Calculated properties

| compound | symmetry | theory | result |
|---|---|---|---|
| Ce2Re3Si5 | P4/mnc | r2SCAN meta-GGA | avg. Bader vol. (Ce) 18.9 Å3; avg. Bader vol. (Re) 19.0 Å3; avg. Bader vol. (Si) 15.0 Å3 |
| MgGaCrO4 | P4122, #91 | HSE06 hybrid DFT | magnitude of the largest Cr magnetic moment within atomic spheres 2.45 μB |
| CaZnGa3 | I-4m2, #119 | r2SCAN meta-GGA | theoretical band gap Eg 0.00 eV |
| YNi4Pt | Cmmm, #65 | r2SCAN meta-GGA | ε′(633 nm) -6.7; ε2 at 633 nm 23 |
| Na5InO4 | Pmmn, #59 | r2SCAN meta-GGA | ΔE(VB1–VB2) 0.00 eV |
| Ac2NpO5 | C2/c | r2SCAN+U | magnetic moment on the neptunium atom 2.58 μB |
| Bi2V3(PO4)6 | P1, #1 | r2SCAN+U shifted to the HSE06 gap | theoretical excess of the optical onset over the energy gap 0.01 eV; direct optical absorption onset E_onset at 10 μm⁻¹ 3.40 eV; direct-transition absorption coefficient α(589 nm) 6.7 per μm; theoretical maximum power conversion efficiency of a 0.5 μm thick solar cell from direct absorption 18.3 % |
| LiUVO6 | P-1, #2 | HSE06 hybrid DFT | theoretical minimum direct band gap 4.27 eV; theoretical band gap including spin-orbit coupling 3.88 eV; theoretical minimum vertical band gap in the presence of SOC 3.99 eV |
| Sr3Fe2ZrO9 | P-3m1, #164 | HSE06 hybrid DFT | theoretical band gap Eg 0.00 eV |
| Cs3PmU2S6 | C2/m, #12 | r2SCAN+rVV10 | enthalpy of formation -1.89 eV per atom |
| SrRu2C2 | Fddd, #70 | r2SCAN meta-GGA | ε′(633 nm) 11; ε2 at 633 nm 19 |
| ZnAl2Te3Se | P1, #1 | r2SCAN+rVV10 | density-of-states mass of conduction electrons 0.25 m₀; NC (300 K) 3.1e+18 cm^-3; splitting between the lowest and second-lowest conduction bands 0.99 eV; effective mass (holes) 0.64 m₀; m*_DOS,h 1.9 m₀; VB effective density of states at room temperature 6.8e+19 cm^-3 |